First-principles data

Compound & Case & Theory & Result \\
\hline
hydroxylated α-cristobalite SiO$_2$(101) with 4.9 single silanols per nm² & reaction O-V(NEtMe)3* → O-VH(NEtMe)2* + MeN=CHMe (β-hydride elimination; following O-H* + V(NEtMe)4 → O-V(NEtMe)3* + HNEtMe; the grafted V is bonded to one O of the surface), 1.63 nm² cell & r²SCAN+rVV10 & ΔZPE‡ -0.13 eV; ZPE correction to the reaction energy, with separated products as the final state -0.22 eV \\
β-Si3N4(0001) with 6.0 NH2 and 6.0 NH per nm² & reaction N-Zr(C5H5)(NH2)2* + NH3 → N-Zr(NH2)3* + CpH (co-reactant's ligand exchange; following N-H* + ZrCp(NMe2)3 → N-Zr(C5H5)(NMe2)2* + HNMe2 and then N-Zr(C5H5)(NMe2)2* + NH3 → N-Zr(C5H5)(NH2)(NMe2)* + HNMe2 and then N-Zr(C5H5)(NH2)(NMe2)* + NH3 → N-Zr(C5H5)(NH2)2* + HNMe2; the grafted Zr is bonded to one NH of the surface), 1.50 nm² cell & r²SCAN+rVV10 & ZPE correction to the activation energy relative to the adsorbed state -0.21 eV; ΔZPE‡ relative to the separated reactants -0.08 eV; ZPE correction to E$_{ads}$ (before reaction) 0.13 eV; ZPE correction to the reaction energy from separated reactants to separated products -0.04 eV \\
fluorine-terminated germanium (110) with one Ge-F bond per top-layer atom & etch step (*Ge)(*GeF)2GeF + H2O(g) → (*Ge)(*GeF)2Ge(OH) + HF(g) (H2O replacing F), 1.36 nm² cell & r²SCAN+rVV10 & zero-point energy correction to the barrier relative to the adsorbed reactant 0.00 eV; ZPE correction to E$_{TS}$ (referenced to the separated reactants) 0.10 eV; ZPE correction to E$_{ads}$ (before reaction) 0.11 eV; ZPE correction to the reaction energy (separated reactants → separated products) -0.01 eV \\